{"compound": "low-density non-crystalline InGaZnO4 (mass density 5.24 g/cm³)", "system": "Ga atom (neighbours O at 1.81, 1.83 and 1.83 Å; H at 1.64 Å; nearest metal Zn at 2.68 Å; 1.64 Å from the defect) at an O vacancy holding one H (charge +1; as H on metal; the missing O was bonded to 2 Ga and 1 Zn; nearest metals Ga at 1.8 Å, Ga at 1.9 Å, Zn at 2.6 Å, Zn at 3.0 Å and Zn at 3.2 Å)", "method": "r²SCAN ΔSCF", "remark": "not checked against measurements; a learned potential made the glass; without the cell's charged background, about 0.2 eV higher per unit of positive charge", "core-level Ga 2p binding-energy shift (relative to its element's mean in the defect-free film) [eV]": 0.23}